DFT results

Calculations on KNb(BO₃)₂ in R-3 with derived from G0W0 with the Bethe-Salpeter equation (from r²SCAN) yield a computed mismatch between the optical gap and 3.9 eV of 0.04 eV.
Calculations on Mg2NbN3 in Cc with DFT (r2SCAN) yield an electronic permittivity by r2SCAN of 7.52.
Calculations on β-tridymite SiO₂ with DFT (PBE) yield a formation energy of -2.77 eV/atom. In experiments on SiO2 (phase not stated), the formation enthalpy is -910.9 kJ/mol (298.15 K, solid).
Calculations on Rb₂SnH₆ in Fm-3m with DFT (r2SCAN) yield a density of 3.14 g/cm³, an energy above competing phases of 79 meV/atom and a cohesive energy of 2.15 eV/atom.